We ran r²SCAN on tetragonal Tc2USi2 (space group I4/mmm) and found that its crystal density is 9.56 g/cm^3, its E_hull (compound itself excluded from the hull) is 28 meV/atom, its cohesive energy E_c is 6.03 eV atom⁻¹ and its D(E_F) is 0.73 per eV per atom.
When monoclinic FeRhO4H2 (space group P21/c) is calculated with r²SCAN, the crystal density is 5.73 g/cm^3, the E_hull (compound itself excluded from the hull) is 0 meV/atom and the cohesive energy E_c is 4.48 eV atom⁻¹.
When tetragonal Rh5Mg4Sm (space group P4/mmm) is calculated with r²SCAN (remark: 4f moments left out), the net magnetization is 0.00 Bohr magnetons per atom.
We ran GGA-PBE on monoclinic Cr2NaO4 (space group C2/m) and found that its cohesive energy E_c is 5.05 eV atom⁻¹ and its D(E_F) is 0.60 per eV per atom.
We ran r2SCAN+rVV10 on triclinic BaPbC2O6 (space group P-1) and found that its cell volume per atom is 14.4 A^3/atom.
We ran GGA-PBE on Sc3MnSi6 (space group Cmcm) and found that its E_f is -0.59 eV atom⁻¹.
When monoclinic MoSr3O6 (space group P21/c) is calculated with r²SCAN, the E_f is -2.86 eV atom⁻¹.
We ran r²SCAN on orthorhombic Ni2Y2Si (space group Immm) and found that its rigidity modulus is 41 GPa and its elastic modulus (E) is 108 GPa.
We ran r²SCAN on tetragonal MgBaAs (space group I4/mmm) and found that its crystal density is 4.63 g/cm^3, its E_hull (compound itself excluded from the hull) is 109 meV/atom and its D(E_F) is 0.12 per eV per atom.
When MgNi6O7 (space group R-3) is calculated with r2SCAN+U, the crystal density is 6.32 g/cm^3 and the E_hull (compound itself excluded from the hull) is 0 meV/atom.
When hexagonal Pd6CoMo (space group P63/mmc) is calculated with r²SCAN, the crystal density is 11.29 g/cm^3, the cohesive energy E_c is 4.39 eV atom⁻¹ and the D(E_F) is 0.423 per eV per atom.
We ran r²SCAN on FeIr (space group Pm-3m) and found that its largest atomic magnetic moment is 3.35 μB, its net magnetization is 0.00 T, its absolute DOS spin polarization at E_F is 0.0 % and its energy gain of the FM state over the most stable alternative spin configuration is -138 meV per magnetic atom.
When orthorhombic RhSBr (space group Pmmn) is calculated with HSE06, the computed minimum vertical gap between the valence and conduction bands is 0.77 eV.
When trigonal CdXe2Br2 (space group P-3m1) is calculated with rev-vdW-DF2, the crystal density is 4.55 g/cm^3.
When tetragonal AuK3H5 (space group I4/mcm) is calculated with GGA-PBEsol, the crystal density is 3.34 g/cm^3 and the D(E_F) is 0.16 per eV per atom.
We ran r2SCAN+rVV10 on triclinic SbAsP2Se6 (space group P1) and found that its E_f is -0.12 eV atom⁻¹.
We ran HSE06 on calcium hydroxide-II and found that its computed minimum vertical gap between the valence and conduction bands is 6.40 eV.
When triclinic Cu5F14 (space group P-1) is calculated with r²SCAN, the crystal density is 4.62 g/cm^3 and the cohesive energy E_c is 3.34 eV atom⁻¹.
We ran r2SCAN+U on rhombohedral MnCaO2 (space group R-3m) and found that its crystal density is 4.30 g/cm^3 and its E_hull (compound itself excluded from the hull) is 22 meV/atom.
We ran r2SCAN+U on monoclinic Cr5O4F8 (space group Cm) and found that its net magnetization is 0.82 Bohr magnetons per atom.
We ran r²SCAN on Yb2Ga (space group Pnma) and found that its bulk modulus B is 38 GPa.
We ran PBEsol+U+V (U and V by linear response) on triclinic CuMnC2O6 (space group P-1) (element: Cu) and found that its largest atomic magnetic moment from PBEsol+U+V is 4.24 μB.
When hexagonal SnPtGd (space group P-62m) is calculated with r²SCAN, the E_f is -1.14 eV atom⁻¹.
When orthorhombic ZrBeYN3 (space group Cmcm) is calculated with r²SCAN, the net magnetization is 0.00 Bohr magnetons per atom.